Crystal  Space group  Method  Remark  K/G  Speed of sound (longitudinal) [km/s]  Transverse wave speed cT [km/s]  Mean sound velocity vm [km/s]  Debye temperature TD [K]  Glass limit of κ_lat [W/mK]
Ba2As2TeO9  P-1, triclinic  r2SCAN  -  2.25  3.91  2.07  2.31  270  0.69
AuRhBa3  P21/m, monoclinic  r2SCAN  metallic, and in good metals electrons carry most of the heat  2.32  2.13  1.11  1.24  111  0.22
Zn2Au3Cu2  C2/m, monoclinic  r2SCAN  metallic, and in good metals electrons carry most of the heat  4.07  3.66  1.57  1.78  214  0.62
BiTb2O2  I4/mmm, tetragonal  r2SCAN  metallic, and in good metals electrons carry most of the heat  2.09  3.72  2.01  2.25  245  0.58
Ni7ZnSb2  I4/mmm  r2SCAN  metallic, and in good metals electrons carry most of the heat  2.94  5.04  2.44  2.74  342  0.97
Cs3GeSe3  C2/c, monoclinic  r2SCAN+rVV10  -  1.44  2.52  1.52  1.68  150  0.28
TiNb14In  P4/mmm  r2SCAN  metallic, and in good metals electrons carry most of the heat  4.26  5.10  2.16  2.44  276  0.76
Cs3SbS3  P213  r2SCAN+rVV10  -  2.41  2.46  1.27  1.43  126  0.25